{"compound": "CH2CN adsorbed on Co(0001)", "method": "rev-vdW-DF2", "nearest-neighbour C_ads–Co_surf distance [Å]": 2.00, "nearest-neighbour N_ads–Co_surf distance [Å]": 1.94, "d(C–H) in the adsorbate [Å]": 1.09, "adsorbate C–C bond length [Å]": 1.42, "d(C–N) in the adsorbate [Å]": 1.30}
{"compound": "Al3Nb", "space_group": "I4/mmm", "system": "0.2 at.% excess Nb, D022 structure", "method": "r²SCAN + transition-state theory with r²SCAN vibrations", "remark": "this method missed its lab check on diffusion in compounds; leaves out a mechanism that could be faster; a lower path may exist", "in-plane (basal) diffusion activation energy Q of Al at 300 °C (net atomic transport, not tracer) [eV]": 2.66, "log10[D_Al (cm² s⁻¹)] for net mass transport, not tracer diffusion, at 100 °C, ⊥ c": -37.8, "log10[D_Al (cm² s⁻¹)] for net mass transport, not tracer diffusion, at 300 °C, ⊥ c": -25.2, "log10[D_Al (cm² s⁻¹)] for net mass transport, not tracer diffusion, at 400 °C, ⊥ c": -21.7, "pre-exponential factor of the net-transport (non-tracer) diffusion coefficient of Al in the basal plane [cm²/s]": 0.02, "activation volume for net-transport (non-tracer) diffusion of Al in the basal plane [atomic volumes]": 0.86}
{"compound": "In-doped wurtzite AlN with In on 33.3% of cation sites", "system": "(0001) film at -2% biaxial strain, one quasi-random Al32In16N48 cell, single domain", "method": "LDA", "remark": "not checked against measurements", "piezoelectric coefficient e33 [C/m²]": 1.05, "piezoelectric coefficient e31 [C/m²]": -0.75, "piezoelectric coefficient e15 [C/m²]": -0.55, "e31,f [C/m²]": -1.07}
{"compound": "SiMe4 adsorbed on bare W(110)", "system": "coverage 0.88 per nm², intact", "method": "r²SCAN+rVV10", "shortest interfacial H-W bond, adsorbate H to substrate W [Å]": 2.30, "largest-magnitude change in C-H bond length on adsorption (signed) [Å]": 0.024}
{"compound": "detachment of the CH2CHCHCHCHCH ring from Ru(cyclo[CH2CHCHCHCHCH])(C6H6)* on Ru(10-11), with the ring and Ru(C6H6) both remaining adsorbed", "method": "rev-vdW-DF2", "remark": "this method missed its lab check", "ETS − EIS, with the adsorbed reactant as initial state [eV]": 0.26}
{"compound": "one O2 molecule on free-standing monolayer 1H-WSe2 with two Se vacancies, one in each face and as close as they can be", "method": "RPBE-D3(0) on r²SCAN+rVV10 geometries", "remark": "r2SCAN+rVV10 missed its lab check on the few such cases measured; the molecule can also react with the sheet", "adsorption energy at the physisorption minimum (negative for binding) [eV]": -0.168}
{"compound": "model SiOCH: methylated a-SiO2, 2.8 Si-CH3 nm⁻², 1.4 OH nm⁻²", "system": "reaction O-H* + GeCl4 → O-GeCl3* + HCl, 1.45 nm² cell, gas at 10 Pa", "method": "transition-state theory on HSE06-D3(BJ)//r²SCAN+rVV10", "remark": "r2SCAN+rVV10 missed its lab check on sticking probabilities; one patch of a glass that a learned potential made; the slab may have a lower form", "log10 of the site-normalised net rate (s⁻¹) at 150 °C, parallel reactions not considered": -6.8, "log10 of the site-normalised net rate (s⁻¹) at 250 °C, parallel reactions not considered": -5.6, "log10 of the site-normalised net rate (s⁻¹) at 350 °C, parallel reactions not considered": -4.8, "log10 of the site-normalised net rate (s⁻¹) at 450 °C, parallel reactions not considered": -4.1}
{"compound": "the gas-phase dissociation CF3CH2CHF2 → CHF2CH2 + CF3", "system": "parent molecule: 1,1,1,3,3-pentafluoropropane", "method": "ωB97M-V//ωB97X-D3(BJ)", "remark": "not checked against measurements", "bond dissociation energy (BDE) at 0 K [eV]": 4.31}
{"compound": "Ir(111)-(2×2) with 0.25 ML of O in fcc sites", "system": "Cl atom (in Cl5W; bonded to W, and to Ir of the surface; one of 2 alike) of reacted WCl6 (split into Cl5W (on Ir and O) and Cl (on Ir)), coverage 0.98 per nm²", "method": "PBEsol ΔSCF on r²SCAN+rVV10 geometries", "remark": "its lab check passed, but had no case like this; other products may be lower", "BE(Cl 2p3/2) relative to the Fermi edge with single-line experimental calibration [eV]": 198.31}
{"compound": "a-In–Ga–Zn–O with cation ratio In:Ga:Zn = 5:1:3", "system": "In atom (bonded to 6 O; 3.95 Å from the defect) at an O vacancy (charge 0; the missing O was bonded to 1 Ga and 2 Zn; nearest metals Ga at 1.6 Å, Zn at 1.7 Å, Zn at 1.8 Å, In at 3.0 Å and Ga at 3.4 Å)", "method": "r2SCAN", "remark": "such values missed their lab check, which had only other elements; a learned potential made the glass", "QCC C_Q for In-115 [MHz]": -131, "asymmetry parameter η of the electric field gradient tensor": 0.89}
{"compound": "β-Ga2O3", "space_group": "No. 12", "system": "hydrogen-sulfur pair (H_{i}–S_{O}), charge +1, on the O site with 3 Ga at 1.84 to 1.94 Å, atom: O with 1 H at 0.98 Å and 3 Ga at 1.96 to 2.17 Å, 1.0 Å from the defect", "method": "HSE06 ΔSCF on r²SCAN geometries", "remark": "such values missed their lab check", "O 1s core-level shift relative to the same site in the perfect crystal [eV]": 2.45, "O 1s binding energy minus its site-averaged value in the defect-free lattice [eV]": 2.22}
{"compound": "Mo (110), bare", "system": "tricarbonyl(trimethylenemethane)ruthenium adsorbed on a full inhibitor layer of pyridine (bound by pyridine → C5H4N* + ½ H2; 4.6 per nm²), 1.54 nm² cell", "method": "r²SCAN+rVV10", "remark": "not checked against measurements", "ΔE_ads for the molecularly adsorbed state (negative = stable) [eV]": -0.50}
{"compound": "amorphous In-Zn oxide (In:Zn = 1:1)", "system": "O atom (neighbours Zn at 1.98 Å (which has 4 O), Zn at 2.02 Å (3 O), Zn at 2.02 Å (4 O), In at 2.17 Å (6 O); 2.92 Å from the defect) at an O vacancy (charge +1; the missing O was bonded to 1 In and 2 Zn; nearest metals Zn at 1.7 Å, Zn at 2.0 Å, In at 2.4 Å, In at 3.4 Å and Zn at 3.6 Å)", "method": "r2SCAN", "remark": "not checked against measurements; a learned potential made the glass; the structure isn't a minimum in HSE06; it may ionize in a larger cell; this form is never the stable one in HSE06", "Fermi contact coupling A_iso of ¹⁷O [MHz]": -28.0, "smallest-magnitude principal value of the ¹⁷O hyperfine tensor [MHz]": -22.4, "intermediate-magnitude principal value of the ¹⁷O hyperfine tensor [MHz]": -22.5, "¹⁷O hyperfine coupling Azz (largest-magnitude principal value) [MHz]": -39.3}
{"compound": "one H2 molecule on free-standing monolayer 1H-MoS2 with two S vacancies, one in each face and as close as they can be", "system": "in its physisorption well", "method": "HSE06-D3(BJ) on r²SCAN+rVV10 geometries", "remark": "the molecule can also react with the sheet", "theoretical Eg at Γ (79-atom periodic sheet) [eV]": 1.69}
{"compound": "gas-phase dissociative electron attachment e⁻ + Si(NEt2)(OMe)3 → Si(NEt2)(OMe)2 + OCH3⁻", "method": "PBE0-D3(BJ)//ωB97X-D3(BJ)", "remark": "not checked against measurements", "thermodynamic threshold (T = 0 K) [eV]": 3.58}
{"compound": "non-crystalline Ga-Zn oxide of metal composition Ga:Zn = 1:5", "system": "Ga atom (bonded to 4 O; 3.02 Å from the defect) at interstitial H (charge +1; as a hydroxyl; nearest metals Zn at 2.3 Å, Zn at 2.4 Å, Zn at 2.5 Å, Zn at 2.7 Å and Zn at 3.0 Å)", "method": "r2SCAN", "remark": "not checked against measurements; a learned potential made the glass; without the cell's charged background, about 0.2 eV higher per unit of positive charge; with the core hole its sign may differ", "initial-state contribution to the Ga 1s binding energy shift from the average over Ga atoms in the defect-free film [eV]": 0.38, "defect-induced initial-state shift in the Ga 1s binding energy of the same atom [eV]": 0.13}
{"compound": "(010) YF3 surface", "system": "reaction Y* + 3 F* + Al(CH3)3(g) → Y vacancy + YF2(CH3)(g) + AlF(CH3)2(g) at a top Y atom (originally bonded to 8 F), 1.66 nm² cell", "method": "RPBE//r²SCAN+rVV10", "remark": "r2SCAN+rVV10 missed its lab check on which materials etch", "energy change of the overall reaction per etched atom [eV]": 4.10}
{"compound": "second intermediate species formed when an aqueous H2PO4⁻ ion breaks the silicon–oxygen bond of the SiO2 model compound SiF3-OSi(OH)3", "system": "3 further explicit waters, etchant at 1 mol/L, associative path; at this point: adduct", "method": "B3LYP-D4/C-PCM", "Si–O distance to the leaving group [Å]": 1.715}
{"compound": "gas-phase reaction Rh(acac)3 → Rh(acac)2 + acac", "system": "acac: acetylacetonate", "method": "ωB97M(2)//PBE0-D3(BJ)", "remark": "not checked against measurements", "reaction enthalpy at 298 K [kJ mol⁻¹]": 308.9}
{"compound": "the gas-phase reaction Ga(NiPr2)3 → GaH(NiPr2)2 + iPrN=CMe2", "method": "ωB97M-V//PBE0-D3(BJ)", "remark": "not checked against measurements", "ΔH^‡(298 K), single step [kJ mol⁻¹]": 150.6, "single-step Gibbs free energy barrier at 298 K and 1 bar [kJ mol⁻¹]": 156, "single-step Gibbs free energy barrier at 500 K and 1 bar [kJ mol⁻¹]": 158, "single-step Gibbs free energy barrier at 700 K and 1 bar [kJ mol⁻¹]": 160}
{"compound": "AlN(0001), with NH2 on three in four of the top Al atoms and NH3 on the rest", "system": "band of the Al-N stretch of NH2 bonded to Al (mixed with the motion of the slab's own bonds; the higher in wavenumber of 2 such; one mode per cell), 1.0 nm² cell", "method": "r²SCAN+rVV10", "remark": "the slab has an unscreened polarization field", "average length of the stretching bonds [Å]": 1.855, "interatomic force constant along the bond axis, from the Cartesian Hessian [eV/Å²]": 13.0}
{"compound": "H-covered Si(100)-p(2×1) with all dimers doubly occupied (one H per dimer Si)", "system": "surface Si atom (bonded to H and 2 Si, and to Cl of the adsorbate; level with the adsorbate-free surface's top heavy atom) beside reacted SnCl4 (split into Cl3Sn (on Si) and Cl (on Si)), coverage 0.85 per nm²", "method": "r²SCAN+rVV10", "remark": "other products may be lower", "r(Si-H) [Å]": 1.49, "d_min(Si–Si) [Å]": 2.33, "maximum Si–Si bond length [Å]": 2.34, "Si–Cl bond length to the adsorbate [Å]": 2.06}
{"compound": "aqueous Ga–P oxidation reaction between H2O2 and the GaCl2(H2O)–PH2 molecular cluster model of GaP", "system": "3 further explicit waters, etchant at 1 mol/L, multistep oxidation", "method": "ωB97M-V/C-PCM//B3LYP-D4", "remark": "this method missed its lab check; includes the metal's uptake of water; the metal may hold too few waters", "product-complex free energy at 25 °C, referenced to the free reactants [kJ mol⁻¹]": -341.8}
{"compound": "rhombohedral LaAlO3", "system": "antimony substitutional on lanthanum (Sb_{La})", "method": "r²SCAN with HSE06 band edges", "remark": "such peaks were too low in GaN", "emission maximum assuming radiative electron capture by a center of charge +2 [eV]": 1.98}